Computed values

LAK on r2SCAN geometries gives a Ga atom (bonded to 4 O; 2.51 Å from the defect) at an O vacancy holding two H (charge +2; as one H on metal and a hydroxyl; the missing O was bonded to 2 In and 1 Zn; nearest metals In at 2.1 Å, In at 2.1 Å, Zn at 2.6 Å, Zn at 3.6 Å and Zn at 3.6 Å) in InGaZnO₄ in a low-density amorphous state at 5.53 g/cm³ (remark: such values missed their lab check; a learned potential made the glass) a quadrupole coupling C_Q of ⁷¹Ga of -18.1 MHz. r2SCAN with semicore states predicts that a Ga atom (bonded to 4 O at 1.81 to 1.94 Å) in Ga₂O₃ with an amorphous structure (defect-free, quenched sample 3) (remark: such values missed their lab check; a learned potential made the glass) has a quadrupole coupling C_Q of ⁷¹Ga of 23.9 MHz. HSE06 on r2SCAN geometries gives a Ga atom (bonded to 6 O; to 5 O without the defect; 2.44 Å from the defect) at interstitial H (charge +1; as a hydroxyl; nearest metals Ga at 2.3 Å, Ga at 2.4 Å, Ga at 2.6 Å, Zn at 2.7 Å and In at 2.7 Å) in amorphous InGaZnO_x (In/Ga/Zn molar ratio 2/2/1) (remark: such values missed their lab check; a learned potential made the glass) a quadrupole coupling C_Q of ⁷¹Ga of -9.1 MHz.